crystal & space group & method & remark & formation energy from the elements [eV/atom] \\
\hline
Sn2Pb3Ge5 & C2 & r²SCAN & doubtful: it includes the strain energy of another functional's geometry & 0.15 \\
InSeTeY & #160 & PET-OMat-S (machine-learned potential) & - & -1.16 \\